First-principles data

According to rev-vdW-DF2, cyclo[C(CH3)(SiCl2)CHCHCHCH] adsorbed on Sc/Si-terminated ScSi(010) (axes c < a < b) (remark: some starts fell apart, so it may be short-lived) has a shortest interfacial Si–Sc bond, adsorbate Si to surface Sc of 2.73 Å, a shortest interfacial Cl–Sc bond, adsorbate Cl to surface Sc of 2.56 Å, a shortest interfacial C–Sc bond, adsorbate C to surface Sc of 2.60 Å, a length of the longest C-C bond within the adsorbed species of 1.56 Å, a carbon–silicon bond length in the adsorbate of 1.97 Å and a maximum Si–Cl bond distance in the adsorbate of 2.31 Å.